CHGNet 0.3.0 (machine-learned potential) run on WCrO6 [Fm-3m] finished: average volume per atom = 13 Å3/atom
PBEsol run on orthorhombic Pd2Co3Ge2Si3 [Cmmm, No. 65], at 2 GPa finished: N(E) within ~0.2 eV of EF = 0.512 states/eV per atom
PBEsol run on rhombohedral LaAlO3 [R-3c] finished: static dielectric constant κ = 27 [measured: static permittivity 23.4 (rhombohedral perovskite, ceramic, 298 K, microwave frequency)]
PBEsol run on monoclinic Al2CdSe2Te2 [C2, No. 5], +3% biaxial strain in the (001) plane, other dimensions held finished: energy relative to the unstrained structure = 12.00 meV per atom, mean biaxial stress (tension positive) = 2.168 GPa
r2SCAN run on orthorhombic Hf3SiO8 [Cmmm, No. 65] finished: theoretical direct band gap = 3.370 eV
r2SCAN+rVV10 run on trigonal MoSnS4 [P3m1, No. 156], at 4 GPa finished: N(E) within ~0.2 eV of EF = 0.196 states/eV per atom
rev-vdW-DF2 run on orthorhombic LaSbN2I2 [Pmm2, No. 25] (remark: doubtful) finished: N(E) within ~0.2 eV of EF = 0.297 states/eV per atom
PBEsol run on tetragonal Mo3HfN4 [P4/mmm, No. 123] finished: average volume per atom = 10 Å3/atom
r2SCAN run on trigonal AlGa3N3As [P3m1, No. 156] finished: formation energy per atom = -0.4 eV atom⁻¹
PBEsol run on ErHf [P-6m2] finished: N(E) within ~0.2 eV of EF = 3.891 states/eV per atom, mean carrier speed at the Fermi energy = 0.975 10⁵ m/s, spin polarisation near the Fermi level = -68.34 %, largest atomic spin magnetic moment = 2.465 μB
PBE+D3(BJ) run on monoclinic ordered Sn0.5Ge0.5S2 [P2/m, No. 10] finished: average volume per atom = 21 Å3/atom
PBE run on Rb2TiF6 [P-3m1] finished: minimum optical phonon frequency ω_min at the Γ point (imaginary modes negative) = 56.17 cm^-1, average high-frequency dielectric constant = 2.267, mean long-wavelength refractive index = 1.506, ne − no = -0.023